Calculations on crystalline AlNb on amorphous ZrO2 with 4.5 O/nm² between them with r2SCAN (remark: a learned potential made the glass) yield a work function of the parted electrode of 4.582 eV and a unrelaxed work of separation of 3.129 J/m².
Calculations on a crystalline Ru3Al/a-Al2O3 gate stack, with 7 O/nm² at the interface with r2SCAN (remark: a learned potential made the glass) yield a work function of the parted electrode of 5.490 eV and a unrelaxed work of separation of 2.091 J/m².